DFT results

1. copper (111) (clean starting surface, added fluorine coverage 1.5 nm⁻²), recoil ejection of Cu from the surface, kick along the outward normal to the Cu atom, which has 9 Cu-Cu and 1 Cu-F bonds to the surface and lies 1.40 Å below the highest atom, 0.66 nm² cell at 0 K, one trajectory after a recoil of 5.706 eV: r²SCAN molecular dynamics (remark: may be off, as the trajectory didn't conserve energy well) restoring force F acting on the recoiling Cu atom at 121.97 fs 0.84 eV/Å, restoring force F acting on the recoiling Cu atom at 154.66 fs 0.40 eV/Å